DFT results

[r2SCAN] Ta5NbC4 [P4/m], at 6 GPa: volume change = -1.958 %